Computed values

DFT (r2SCAN) gives Ag2S [Pn-3m] an elastic stiffness c11 of 50.13 GPa, an elastic stiffness c12 of 50.56 GPa and an elastic stiffness c44 of -1.06 GPa.